Calculated properties

GaAlTeO$_{6}$ [P4$_{2}$nm] by r2SCAN meta-GGA -> single-axis rms displacement u$_{rms}$ (Ga, 0 K) 0.035 Å, single-axis rms displacement u$_{rms}$ (Al, 0 K) 0.042 Å, single-axis rms displacement u$_{rms}$ (Te, 0 K) 0.026 Å, single-axis rms displacement u$_{rms}$ (O, 0 K) 0.050 Å
AgGe$_{2}$AsSe$_{6}$ [C2/c], for T = 300 K by r2SCAN+rVV10 -> median speed of heat-carrying phonons along the highest-κ direction 1.1 km s⁻¹, median lifetime of heat-carrying phonons along the direction of highest thermal conductivity 2.2 ps
VSbO5 [C2/c], holes by HSE06 + spin-orbit coupling -> thermopower at 900 K for a doping level of 1e+18 cm⁻³ 814 μV K⁻¹, thermopower at 900 K for a doping level of 1e+19 cm⁻³ 616 μV K⁻¹, thermopower at 900 K for a doping level of 1e+20 cm⁻³ 417 μV K⁻¹, thermopower at 900 K for a doping level of 1e+21 cm⁻³ 217 μV K⁻¹
Cu$_{2}$GaBSe$_{4}$ [I$\bar{4}$] by r2SCAN + spin-orbit coupling -> Seebeck coefficient at zero doping and 900 K with 1/τ(E) ∝ DOS(E) -678 μV K⁻¹